## rhombohedral Al$_4$PSb$_3$ (space group R3m)
DFT-PBEsol results
remark: doubtful: the gap is so narrow that the bands may be inverted
orientationally averaged effective hole mass (harmonic average): 0.196 m0

## PtS (space group P42/mmc), -2.25% uniaxial strain along [001], other dimensions held
DFT-PBE results
remark: doubtful
orientationally averaged effective hole mass (harmonic average): 0.400 m0

## rutile SnO$_2$ (space group P4$_2$/mnm), biaxially strained by +3% in the (001) plane
mBJ results
orientationally averaged effective hole mass (harmonic average): 1.865 m0

## Ga2AlN3 (space group I-4m2), on the lattice of In2AlN3
DFT-PBEsol results
orientationally averaged effective hole mass (harmonic average): 0.274 m0